DFT results

When Ba₂SrUO₆ in #225 (temperature: 2400) is calculated with PET-OMat, by classical dynamics, the mean linear thermal expansion from 300 K to 2400 K in dynamics under a universal potential is 15.6 10⁻⁶/K.